Computed values

With HSE06 + SOC, we obtain for p-type transport in BaMgSiS₄ (P2₁/m, no. 11) an absolute Seebeck coefficient S(T = 900 K) at doping level N = 1e+18 cm⁻³ of 714 μV/K, an absolute Seebeck coefficient S(T = 900 K) at doping level N = 1e+19 cm⁻³ of 515 μV/K, an absolute Seebeck coefficient S(T = 900 K) at doping level N = 1e+20 cm⁻³ of 317 μV/K and an absolute Seebeck coefficient S(T = 900 K) at doping level N = 1e+21 cm⁻³ of 115 μV/K.
With r2SCAN + SOC, we obtain for holes in P (P-3m1) (remark: The undoped crystal's own electrons and holes change the coefficient by 10 μV/K or more up to 10¹⁹ per cm³ at 600 K and up to 10²⁰ at 900 K, and the second set's often at heavier doping and lower temperature too. Those values, of which some even have their sign reversed, hang on the gap, and on giving electrons and holes the same relaxation time. r2SCAN usually makes a gap too narrow. HSE06 gives these bands a gap of 0.81 eV) an absolute Seebeck coefficient S(T = 900 K) at doping level N = 1e+18 cm⁻³ of -126 μV/K, an absolute Seebeck coefficient S(T = 900 K) at doping level N = 1e+19 cm⁻³ of -69 μV/K, an absolute Seebeck coefficient S(T = 900 K) at doping level N = 1e+20 cm⁻³ of 200 μV/K and an absolute Seebeck coefficient S(T = 900 K) at doping level N = 1e+21 cm⁻³ of 87 μV/K.
Calculations on p-type transport in Mg₃WN₄ (Pmn2₁, no. 31) with r2SCAN + SOC yield an absolute Seebeck coefficient S(T = 900 K) at doping level N = 1e+18 cm⁻³ of 853 μV/K, an absolute Seebeck coefficient S(T = 900 K) at doping level N = 1e+19 cm⁻³ of 655 μV/K, an absolute Seebeck coefficient S(T = 900 K) at doping level N = 1e+20 cm⁻³ of 457 μV/K and an absolute Seebeck coefficient S(T = 900 K) at doping level N = 1e+21 cm⁻³ of 262 μV/K.
With HSE06 + SOC, we obtain for p-type transport in double perovskite La₂ZnTiO₆ an absolute Seebeck coefficient S(T = 900 K) at doping level N = 1e+18 cm⁻³ of 804 μV/K, an absolute Seebeck coefficient S(T = 900 K) at doping level N = 1e+19 cm⁻³ of 605 μV/K, an absolute Seebeck coefficient S(T = 900 K) at doping level N = 1e+20 cm⁻³ of 409 μV/K and an absolute Seebeck coefficient S(T = 900 K) at doping level N = 1e+21 cm⁻³ of 222 μV/K.
Calculations on p-type transport in ErCuPb (P6₃mc, no. 186) with HSE yield an absolute Seebeck coefficient S(T = 900 K) at doping level N = 1e+18 cm⁻³ of -27 μV/K, an absolute Seebeck coefficient S(T = 900 K) at doping level N = 1e+19 cm⁻³ of -27 μV/K, an absolute Seebeck coefficient S(T = 900 K) at doping level N = 1e+20 cm⁻³ of -26 μV/K and an absolute Seebeck coefficient S(T = 900 K) at doping level N = 1e+21 cm⁻³ of 2 μV/K.
With r2SCAN + SOC, we obtain for conduction electrons in ordered SrSe₀.₅S₀.₅ (R-3m, no. 166) an absolute Seebeck coefficient S(T = 900 K) at doping level N = 1e+18 cm⁻³ of -637 μV/K, an absolute Seebeck coefficient S(T = 900 K) at doping level N = 1e+19 cm⁻³ of -439 μV/K, an absolute Seebeck coefficient S(T = 900 K) at doping level N = 1e+20 cm⁻³ of -246 μV/K and an absolute Seebeck coefficient S(T = 900 K) at doping level N = 1e+21 cm⁻³ of -89 μV/K.
Calculations on p-type transport in LuIrSi (Pnma, no. 62) with HSE06 + SOC yield an absolute Seebeck coefficient S(T = 900 K) at doping level N = 1e+18 cm⁻³ of -13 μV/K, an absolute Seebeck coefficient S(T = 900 K) at doping level N = 1e+19 cm⁻³ of -13 μV/K, an absolute Seebeck coefficient S(T = 900 K) at doping level N = 1e+20 cm⁻³ of -12 μV/K and an absolute Seebeck coefficient S(T = 900 K) at doping level N = 1e+21 cm⁻³ of 1 μV/K.
Calculations on conduction electrons in ScGaO₃ (P6₃cm, no. 185) with HSE06 + SOC yield an absolute Seebeck coefficient S(T = 900 K) at doping level N = 1e+18 cm⁻³ of -528 μV/K, an absolute Seebeck coefficient S(T = 900 K) at doping level N = 1e+19 cm⁻³ of -332 μV/K and an absolute Seebeck coefficient S(T = 900 K) at doping level N = 1e+20 cm⁻³ of -155 μV/K.
Calculations on p-type transport in Mg₃Ti₂O₇ (Cmc2₁, no. 36) with HSE06 + SOC yield an absolute Seebeck coefficient S(T = 900 K) at doping level N = 1e+18 cm⁻³ of 786 μV/K, an absolute Seebeck coefficient S(T = 900 K) at doping level N = 1e+19 cm⁻³ of 587 μV/K, an absolute Seebeck coefficient S(T = 900 K) at doping level N = 1e+20 cm⁻³ of 390 μV/K and an absolute Seebeck coefficient S(T = 900 K) at doping level N = 1e+21 cm⁻³ of 201 μV/K.
Calculations on conduction electrons in ordered GeTe₀.₂₅Se₀.₇₅ (R3m, no. 160) with HSE06 + SOC yield an absolute Seebeck coefficient S(T = 900 K) at doping level N = 1e+18 cm⁻³ of -28 μV/K, an absolute Seebeck coefficient S(T = 900 K) at doping level N = 1e+19 cm⁻³ of -112 μV/K, an absolute Seebeck coefficient S(T = 900 K) at doping level N = 1e+20 cm⁻³ of -178 μV/K and an absolute Seebeck coefficient S(T = 900 K) at doping level N = 1e+21 cm⁻³ of -85 μV/K.
Calculations on p-type transport in KAuO₂ (Pmmm, no. 47) with HSE06 + SOC yield an absolute Seebeck coefficient S(T = 900 K) at doping level N = 1e+18 cm⁻³ of 811 μV/K, an absolute Seebeck coefficient S(T = 900 K) at doping level N = 1e+19 cm⁻³ of 613 μV/K, an absolute Seebeck coefficient S(T = 900 K) at doping level N = 1e+20 cm⁻³ of 417 μV/K and an absolute Seebeck coefficient S(T = 900 K) at doping level N = 1e+21 cm⁻³ of 235 μV/K.
With r2SCAN + SOC, we obtain for electrons in PbZrO3 (P4mm) an absolute Seebeck coefficient S(T = 900 K) at doping level N = 1e+18 cm⁻³ of -514 μV/K, an absolute Seebeck coefficient S(T = 900 K) at doping level N = 1e+19 cm⁻³ of -318 μV/K and an absolute Seebeck coefficient S(T = 900 K) at doping level N = 1e+20 cm⁻³ of -140 μV/K.
Calculations on holes in La2SiO5 (P21/c) with HSE06 + SOC yield an absolute Seebeck coefficient S(T = 900 K) at doping level N = 1e+18 cm⁻³ of 756 μV/K, an absolute Seebeck coefficient S(T = 900 K) at doping level N = 1e+19 cm⁻³ of 558 μV/K, an absolute Seebeck coefficient S(T = 900 K) at doping level N = 1e+20 cm⁻³ of 361 μV/K and an absolute Seebeck coefficient S(T = 900 K) at doping level N = 1e+21 cm⁻³ of 171 μV/K.
Calculations on conduction electrons in Y₃AlO₆ (Cmc2₁, no. 36) with r2SCAN + SOC yield an absolute Seebeck coefficient S(T = 900 K) at doping level N = 1e+18 cm⁻³ of -749 μV/K, an absolute Seebeck coefficient S(T = 900 K) at doping level N = 1e+19 cm⁻³ of -551 μV/K, an absolute Seebeck coefficient S(T = 900 K) at doping level N = 1e+20 cm⁻³ of -355 μV/K and an absolute Seebeck coefficient S(T = 900 K) at doping level N = 1e+21 cm⁻³ of -168 μV/K.
With HSE06 + SOC, we obtain for holes in In4AsP3 (Amm2) an absolute Seebeck coefficient S(T = 900 K) at doping level N = 1e+18 cm⁻³ of 648 μV/K, an absolute Seebeck coefficient S(T = 900 K) at doping level N = 1e+19 cm⁻³ of 454 μV/K, an absolute Seebeck coefficient S(T = 900 K) at doping level N = 1e+20 cm⁻³ of 265 μV/K and an absolute Seebeck coefficient S(T = 900 K) at doping level N = 1e+21 cm⁻³ of 109 μV/K.
With HSE06 + SOC, we obtain for electrons in BaLaAgS3 (Cmcm) an absolute Seebeck coefficient S(T = 900 K) at doping level N = 1e+18 cm⁻³ of -603 μV/K, an absolute Seebeck coefficient S(T = 900 K) at doping level N = 1e+19 cm⁻³ of -406 μV/K, an absolute Seebeck coefficient S(T = 900 K) at doping level N = 1e+20 cm⁻³ of -215 μV/K and an absolute Seebeck coefficient S(T = 900 K) at doping level N = 1e+21 cm⁻³ of -70 μV/K.
Calculations on p-type transport in Pd₂OF₂ (I4₁/amd, no. 141) with r2SCAN + SOC (remark: The undoped crystal's own electrons and holes change the coefficient by 10 μV/K or more up to 10¹⁹ per cm³ at 900 K, and the second set's often at heavier doping and lower temperature too. Those values, of which some even have their sign reversed, hang on the gap, and on giving electrons and holes the same relaxation time. r2SCAN usually makes a gap too narrow. HSE06 gives these bands a gap of 2.87 eV; The holes are so heavy that they may hop rather than move in bands, which the calculation assumes) yield an absolute Seebeck coefficient S(T = 900 K) at doping level N = 1e+18 cm⁻³ of -235 μV/K, an absolute Seebeck coefficient S(T = 900 K) at doping level N = 1e+19 cm⁻³ of 594 μV/K, an absolute Seebeck coefficient S(T = 900 K) at doping level N = 1e+20 cm⁻³ of 499 μV/K and an absolute Seebeck coefficient S(T = 900 K) at doping level N = 1e+21 cm⁻³ of 300 μV/K.
Calculations on p-type transport in ordered AlSb₀.₅P₀.₅ (I-42d, no. 122) with r2SCAN + SOC yield an absolute Seebeck coefficient S(T = 900 K) at doping level N = 1e+18 cm⁻³ of 696 μV/K, an absolute Seebeck coefficient S(T = 900 K) at doping level N = 1e+19 cm⁻³ of 499 μV/K, an absolute Seebeck coefficient S(T = 900 K) at doping level N = 1e+20 cm⁻³ of 308 μV/K and an absolute Seebeck coefficient S(T = 900 K) at doping level N = 1e+21 cm⁻³ of 142 μV/K.
Calculations on p-type transport in half-Heusler LiAlGe with HSE06 + SOC yield an absolute Seebeck coefficient S(T = 900 K) at doping level N = 1e+18 cm⁻³ of 39 μV/K, an absolute Seebeck coefficient S(T = 900 K) at doping level N = 1e+19 cm⁻³ of 211 μV/K, an absolute Seebeck coefficient S(T = 900 K) at doping level N = 1e+20 cm⁻³ of 224 μV/K and an absolute Seebeck coefficient S(T = 900 K) at doping level N = 1e+21 cm⁻³ of 83 μV/K.
With r2SCAN + SOC, we obtain for conduction electrons in YVO₂(SeO₃)₂ (Aem2, no. 39) an absolute Seebeck coefficient S(T = 900 K) at doping level N = 1e+18 cm⁻³ of -763 μV/K, an absolute Seebeck coefficient S(T = 900 K) at doping level N = 1e+19 cm⁻³ of -574 μV/K, an absolute Seebeck coefficient S(T = 900 K) at doping level N = 1e+20 cm⁻³ of -375 μV/K and an absolute Seebeck coefficient S(T = 900 K) at doping level N = 1e+21 cm⁻³ of -169 μV/K.
With HSE06 + SOC, we obtain for holes in Cs2SrV4O12 (P4/mmm) an absolute Seebeck coefficient S(T = 900 K) at doping level N = 1e+18 cm⁻³ of 794 μV/K, an absolute Seebeck coefficient S(T = 900 K) at doping level N = 1e+19 cm⁻³ of 596 μV/K, an absolute Seebeck coefficient S(T = 900 K) at doping level N = 1e+20 cm⁻³ of 398 μV/K and an absolute Seebeck coefficient S(T = 900 K) at doping level N = 1e+21 cm⁻³ of 209 μV/K.
Calculations on conduction electrons in GaS₂ (P-1, no. 2) with r2SCAN + SOC yield an absolute Seebeck coefficient S(T = 900 K) at doping level N = 1e+18 cm⁻³ of -642 μV/K, an absolute Seebeck coefficient S(T = 900 K) at doping level N = 1e+19 cm⁻³ of -446 μV/K, an absolute Seebeck coefficient S(T = 900 K) at doping level N = 1e+20 cm⁻³ of -259 μV/K and an absolute Seebeck coefficient S(T = 900 K) at doping level N = 1e+21 cm⁻³ of -103 μV/K.
Calculations on conduction electrons in AgBiSeS (P6₃mc, no. 186) with HSE06 + SOC yield an absolute Seebeck coefficient S(T = 900 K) at doping level N = 1e+18 cm⁻³ of -398 μV/K, an absolute Seebeck coefficient S(T = 900 K) at doping level N = 1e+19 cm⁻³ of -317 μV/K and an absolute Seebeck coefficient S(T = 900 K) at doping level N = 1e+20 cm⁻³ of -149 μV/K.
Calculations on p-type transport in ordered CdSe₀.₅S₀.₅ (I-42d, no. 122) with HSE06 + SOC yield an absolute Seebeck coefficient S(T = 900 K) at doping level N = 1e+18 cm⁻³ of 705 μV/K, an absolute Seebeck coefficient S(T = 900 K) at doping level N = 1e+19 cm⁻³ of 507 μV/K, an absolute Seebeck coefficient S(T = 900 K) at doping level N = 1e+20 cm⁻³ of 314 μV/K and an absolute Seebeck coefficient S(T = 900 K) at doping level N = 1e+21 cm⁻³ of 148 μV/K.
With r2SCAN + SOC, we obtain for conduction electrons in GaV₃O₉ (C2/c, no. 15) an absolute Seebeck coefficient S(T = 900 K) at doping level N = 1e+18 cm⁻³ of -779 μV/K, an absolute Seebeck coefficient S(T = 900 K) at doping level N = 1e+19 cm⁻³ of -580 μV/K, an absolute Seebeck coefficient S(T = 900 K) at doping level N = 1e+20 cm⁻³ of -382 μV/K and an absolute Seebeck coefficient S(T = 900 K) at doping level N = 1e+21 cm⁻³ of -183 μV/K.
Calculations on p-type transport in Ca₅Ta₄O₁₅ (P-3c1, no. 165) with r2SCAN + SOC (remark: The holes are so heavy that they may hop rather than move in bands, which the calculation assumes) yield an absolute Seebeck coefficient S(T = 900 K) at doping level N = 1e+18 cm⁻³ of 887 μV/K, an absolute Seebeck coefficient S(T = 900 K) at doping level N = 1e+19 cm⁻³ of 689 μV/K, an absolute Seebeck coefficient S(T = 900 K) at doping level N = 1e+20 cm⁻³ of 491 μV/K and an absolute Seebeck coefficient S(T = 900 K) at doping level N = 1e+21 cm⁻³ of 293 μV/K.
With r2SCAN + SOC, we obtain for conduction electrons in BaTiN₂ (P4/nmm, no. 129) (remark: The undoped crystal's own electrons and holes change the coefficient by 10 μV/K or more up to 10¹⁸ per cm³ at 900 K, and the second set's often at heavier doping and lower temperature too. Those values hang on the gap, and on giving electrons and holes the same relaxation time. r2SCAN usually makes a gap too narrow. HSE06 gives these bands a gap of 1.74 eV) an absolute Seebeck coefficient S(T = 900 K) at doping level N = 1e+18 cm⁻³ of -455 μV/K, an absolute Seebeck coefficient S(T = 900 K) at doping level N = 1e+19 cm⁻³ of -356 μV/K and an absolute Seebeck coefficient S(T = 900 K) at doping level N = 1e+20 cm⁻³ of -162 μV/K.
With r2SCAN + SOC, we obtain for conduction electrons in Rb₂Se₃ (Cmc2₁, no. 36) (remark: The undoped crystal's own electrons and holes change the coefficient by 10 μV/K or more up to 10¹⁸ per cm³ at 900 K, and the second set's often at heavier doping and lower temperature too. Those values hang on the gap, and on giving electrons and holes the same relaxation time. r2SCAN usually makes a gap too narrow. HSE06 gives these bands a gap of 1.55 eV) an absolute Seebeck coefficient S(T = 900 K) at doping level N = 1e+18 cm⁻³ of -545 μV/K, an absolute Seebeck coefficient S(T = 900 K) at doping level N = 1e+19 cm⁻³ of -415 μV/K, an absolute Seebeck coefficient S(T = 900 K) at doping level N = 1e+20 cm⁻³ of -224 μV/K and an absolute Seebeck coefficient S(T = 900 K) at doping level N = 1e+21 cm⁻³ of -62 μV/K.
Calculations on p-type transport in TlAlO₂ (Fd-3m, no. 227) with HSE06 + SOC yield an absolute Seebeck coefficient S(T = 900 K) at doping level N = 1e+18 cm⁻³ of 846 μV/K, an absolute Seebeck coefficient S(T = 900 K) at doping level N = 1e+19 cm⁻³ of 647 μV/K, an absolute Seebeck coefficient S(T = 900 K) at doping level N = 1e+20 cm⁻³ of 449 μV/K and an absolute Seebeck coefficient S(T = 900 K) at doping level N = 1e+21 cm⁻³ of 250 μV/K.
With r2SCAN + SOC, we obtain for p-type transport in layered perovskite Ca₃Ti₂O₇ (remark: The holes are so heavy that they may hop rather than move in bands, which the calculation assumes) an absolute Seebeck coefficient S(T = 900 K) at doping level N = 1e+18 cm⁻³ of 882 μV/K, an absolute Seebeck coefficient S(T = 900 K) at doping level N = 1e+19 cm⁻³ of 683 μV/K, an absolute Seebeck coefficient S(T = 900 K) at doping level N = 1e+20 cm⁻³ of 485 μV/K and an absolute Seebeck coefficient S(T = 900 K) at doping level N = 1e+21 cm⁻³ of 286 μV/K.
Calculations on p-type transport in CuBe₂GaS₄ (I-42m, no. 121) with HSE06 + SOC yield an absolute Seebeck coefficient S(T = 900 K) at doping level N = 1e+18 cm⁻³ of 748 μV/K, an absolute Seebeck coefficient S(T = 900 K) at doping level N = 1e+19 cm⁻³ of 550 μV/K, an absolute Seebeck coefficient S(T = 900 K) at doping level N = 1e+20 cm⁻³ of 355 μV/K and an absolute Seebeck coefficient S(T = 900 K) at doping level N = 1e+21 cm⁻³ of 180 μV/K.
With HSE06 + SOC, we obtain for electrons in CaAu2O4 (I41/a) an absolute Seebeck coefficient S(T = 900 K) at doping level N = 1e+18 cm⁻³ of -738 μV/K, an absolute Seebeck coefficient S(T = 900 K) at doping level N = 1e+19 cm⁻³ of -539 μV/K, an absolute Seebeck coefficient S(T = 900 K) at doping level N = 1e+20 cm⁻³ of -342 μV/K and an absolute Seebeck coefficient S(T = 900 K) at doping level N = 1e+21 cm⁻³ of -150 μV/K.